Calculated properties

a mean-field microkinetic model on RPBE//rev-vdW-DF2 (worse than guessing on published processes) predicts that thermal ALD of Mo on Mo(110) from MoH2(EtCp)2, then O2, then H2 (doses: 10 Pa for 2 s then 100 Pa for 10 s then 100 Pa for 10 s, with 5 s purges) (remark: this model missed its lab check; the precursor already loosens a ligand as it lands; the model has no sink for the precursor's carbon, so any that stays limits growth; saturation is unsure, as dense layers rebuild the surface; no growth of Mo, with solid Mo4O11 favoured; that may be false, as this functional puts deposition too far uphill) has a net per-cycle Mo growth at 100 °C of 0.00 atoms/nm² and a net per-cycle Mo growth at 200 °C of 0.00 atoms/nm².